Simulation summary

When W(Hf)–La(Zr) in hafnium zirconate in Pc (polar orthorhombic phase, Hf and Zr in alternate (001) planes, charge -1, spin 1, about C1 symmetry, nucleus: O with 1 W at 2.06 Å, 2 Zr at 2.14 to 2.25 Å and 1 Hf at 2.26 Å, 2.06 Å from the atom with the most spin) is calculated with DD-PBE0 on HSE06 geometries, the isotropic hyperfine parameter a for ¹⁷O is 0.29 MHz, the anisotropic part b of the ¹⁷O hyperfine interaction (A∥ = a_iso + 2b) is 2.84 MHz, the ¹⁷O quadrupole coupling constant is -2.66 MHz and the integrated spin magnetization in the atom's Voronoi volume is 0.070 electrons.

We ran DFT-HSE06 on Cu on Zn's site next to Li on Zn's site in wurtzite ZnO in P63mc (charge 0, spin 1, about Cs symmetry, nucleus: O with 1 Cu at 1.92 Å and 3 Zn at 1.98 to 2.00 Å, 1.92 Å from the atom with the most spin) and found that its isotropic hyperfine parameter a for ¹⁷O is -4.49 MHz, its anisotropic part b of the ¹⁷O hyperfine interaction (A∥ = a_iso + 2b) is 3.96 MHz, its ¹⁷O quadrupole coupling constant is 1.03 MHz, its EFG asymmetry (Vxx − Vyy)/Vzz is 0.21, its integrated spin magnetization in the atom's Voronoi volume is 0.090 electrons and its s contribution to the site's PAW-sphere spin magnetisation is 0.002 electrons.

We ran r²SCAN on HSE06 geometries on In on Hf's site next to N on O's site in monoclinic HfO2 in P21/c (charge +1, spin 1/2, on the O site with 3 Hf at a mean 2.08 Å, about C1 symmetry, nucleus: O with 1 N at 1.39 Å and 3 Hf at 2.24 to 2.29 Å, 1.39 Å from the atom with the most spin) (remark: in a test radical the isotropic part was over 25% off the all-electron value) and found that its isotropic hyperfine parameter a for ¹⁷O is -23.4 MHz and its anisotropic part b of the ¹⁷O hyperfine interaction (A∥ = a_iso + 2b) is -20.6 MHz.

When Ag on Ti's site in rutile TiO2 in P42/mnm (charge -2, spin 1/2, about C2h symmetry, nucleus: O with 2 Ti at 1.81 to 1.85 Å and 1 Ag at 2.30 Å, 2.3 Å from the atom with the most spin, mean of 2 alike) is calculated with DD-PBE0 on HSE06 geometries, the isotropic hyperfine parameter a for ¹⁷O is -2.82 MHz, the anisotropic part b of the ¹⁷O hyperfine interaction (A∥ = a_iso + 2b) is -4.18 MHz and the integrated spin magnetization in the atom's Voronoi volume is 0.021 electrons.

When F(O)–B(Mg) in periclase (magnesium monoxide) (charge -1, spin 1/2, about Cs symmetry, nucleus: O with 5 Mg at 1.95 to 2.05 Å, 2.82 Å from the atom with the most spin) is calculated with r²SCAN on HSE06 geometries (remark: in a test radical the isotropic part was over 25% off the all-electron value), the isotropic hyperfine parameter a for ¹⁷O is -52.9 MHz and the anisotropic part b of the ¹⁷O hyperfine interaction (A∥ = a_iso + 2b) is -5.94 MHz.

When Oᵢ–Hf(Ga) in β-gallium sesquioxide in C2/m (charge 0, spin 1/2, on the Ga site with 6 O at a mean 2.00 Å, about C1 symmetry, nucleus: O with 2 Ga at 1.86 to 1.92 Å, 1 Hf at 2.05 Å and 1 O at 2.05 Å, 2.05 Å from the atom with the most spin) is calculated with r²SCAN on HSE06 geometries (remark: this charge is never the stable one; in a test radical the isotropic part was over 25% off the all-electron value), the isotropic hyperfine parameter a for ¹⁷O is -60.5 MHz and the anisotropic part b of the ¹⁷O hyperfine interaction (A∥ = a_iso + 2b) is -47.3 MHz.

We ran PBEsol on HSE06 geometries on a Ru(Ti) center in tetragonal strontium titanium trioxide (charge +1, spin 3/2, about C1 symmetry, nucleus: O with 1 Ru at 1.91 Å, 1 Ti at 2.07 Å and 2 Sr at 2.66 to 2.74 Å, 1.91 Å from the atom with the most spin) (remark: some of the distortion may be the host's own) and found that its isotropic hyperfine parameter a for ¹⁷O is -1.36 MHz, its anisotropic part b of the ¹⁷O hyperfine interaction (A∥ = a_iso + 2b) is 4.90 MHz, its ¹⁷O quadrupole coupling constant is -3.69 MHz and its integrated spin magnetization in the atom's Voronoi volume is 0.190 electrons.

When Co on Al's site in alpha-Al2O3 in R-3c (charge -2, spin 1, about C3 symmetry, nucleus: O with 4 Al at 1.81 to 2.08 Å, 4.23 Å from the atom with the most spin, mean of 3 alike) is calculated with DD-PBE0 on HSE06 geometries, the isotropic hyperfine parameter a for ¹⁷O is -0.81 MHz, the anisotropic part b of the ¹⁷O hyperfine interaction (A∥ = a_iso + 2b) is -0.17 MHz and the integrated spin magnetization in the atom's Voronoi volume is 0.001 electrons.

When Tc on Ge's site in rutile GeO2 in P42/mnm (charge 0, spin 3/2, about D2h symmetry, nucleus: O with 2 Ge at 1.86 to 1.89 Å and 1 Tc at 1.97 Å, 1.97 Å from the atom with the most spin, mean of 4 alike) is calculated with PBEsol on HSE06 geometries, the isotropic hyperfine parameter a for ¹⁷O is 0.64 MHz, the anisotropic part b of the ¹⁷O hyperfine interaction (A∥ = a_iso + 2b) is -4.05 MHz, the ¹⁷O quadrupole coupling constant is 6.36 MHz and the integrated spin magnetization in the atom's Voronoi volume is 0.113 electrons.

When Al on Si's site next to P on Si's site in HfSiO4 in I41/amd (charge -1, spin 1/2, about C1 symmetry, nucleus: O with 1 P at 1.60 Å and 2 Hf at 2.20 to 2.33 Å, 1.6 Å from the atom with the most spin) is calculated with PBEsol on HSE06 geometries (remark: this charge is never the stable one), the isotropic hyperfine parameter a for ¹⁷O is -23.3 MHz, the anisotropic part b of the ¹⁷O hyperfine interaction (A∥ = a_iso + 2b) is -4.46 MHz, the ¹⁷O quadrupole coupling constant is -5.53 MHz and the integrated spin magnetization in the atom's Voronoi volume is 0.031 electrons.

We ran DFT-HSE06 on Os on Zr's site in monoclinic ZrO2 in P21/c (charge -3, spin 1/2, about C1 symmetry, nucleus: O with 1 Os at 2.08 Å and 3 Zr at 2.11 to 2.23 Å, 2.08 Å from the atom with the most spin) (remark: this charge is never the stable one) and found that its isotropic hyperfine parameter a for ¹⁷O is 0.21 MHz, its anisotropic part b of the ¹⁷O hyperfine interaction (A∥ = a_iso + 2b) is -3.02 MHz, its ¹⁷O quadrupole coupling constant is -3.11 MHz, its EFG asymmetry (Vxx − Vyy)/Vzz is 0.49, its integrated spin magnetization in the atom's Voronoi volume is 0.010 electrons and its integrated p spin density inside the atomic PAW sphere is 0.004 electrons.

We ran DD-PBE0 on HSE06 geometries on Y(La)–Y(La) in A-type lanthanum sesquioxide (charge -1, spin 1/2, about C1 symmetry, nucleus: O with 1 Y at 2.27 Å and 3 La at 2.33 to 2.46 Å, 4.62 Å from the atom with the most spin) (remark: the defect's images may have set the spin's place) and found that its isotropic hyperfine parameter a for ¹⁷O is -2.40 MHz, its anisotropic part b of the ¹⁷O hyperfine interaction (A∥ = a_iso + 2b) is -3.33 MHz, its ¹⁷O quadrupole coupling constant is 0.92 MHz and its integrated spin magnetization in the atom's Voronoi volume is 0.058 electrons.

When a Bi(Y) center in cubic yttrium sesquioxide in Ia3̄ (charge -1, spin 1/2, on the Y site with 6 O at a mean 2.28 Å, about C3 symmetry, nucleus: O with 4 Y at 2.25 to 2.31 Å, 3.96 Å from the atom with the most spin, mean of 3 alike) is calculated with PBEsol on HSE06 geometries (remark: this charge is never the stable one), the isotropic hyperfine parameter a for ¹⁷O is -8.36 MHz, the anisotropic part b of the ¹⁷O hyperfine interaction (A∥ = a_iso + 2b) is -1.97 MHz, the ¹⁷O quadrupole coupling constant is -0.76 MHz and the integrated spin magnetization in the atom's Voronoi volume is 0.034 electrons.

When N(O)–F(O) in zirconium(IV) silicate in I4₁/amd (charge -1, spin 1/2, about Cs symmetry, nucleus: O with 1 Si at 1.61 Å and 2 Zr at 2.19 to 2.21 Å, 2.21 Å from the atom with the most spin, mean of 2 alike) is calculated with DD-PBE0 on HSE06 geometries (remark: this charge is never the stable one), the isotropic hyperfine parameter a for ¹⁷O is 5.71 MHz, the anisotropic part b of the ¹⁷O hyperfine interaction (A∥ = a_iso + 2b) is -1.95 MHz and the integrated spin magnetization in the atom's Voronoi volume is 0.042 electrons.

We ran r²SCAN on HSE06 geometries on Liᵢ–Sn(Si) in α-quartz silicon(IV) oxide (charge 0, spin 1/2, about C1 symmetry, nucleus: O with 1 Si at 1.60 Å, 1 Li at 1.86 Å and 1 Sn at 2.07 Å, 2.07 Å from the atom with the most spin) (remark: in a test radical the isotropic part was over 25% off the all-electron value) and found that its isotropic hyperfine parameter a for ¹⁷O is -9.82 MHz and its anisotropic part b of the ¹⁷O hyperfine interaction (A∥ = a_iso + 2b) is -1.29 MHz.

We ran r²SCAN on HSE06 geometries on O on N's site next to a vacancy of B in BN in F-43m (charge 0, spin 1, about C3v symmetry, nucleus: O with 3 B at 1.53 Å, part of the defect, 2.8 Å from the atom with the most spin) (remark: in a test radical the isotropic part was over 25% off the all-electron value) and found that its isotropic hyperfine parameter a for ¹⁷O is 2.84 MHz and its anisotropic part b of the ¹⁷O hyperfine interaction (A∥ = a_iso + 2b) is 0.06 MHz.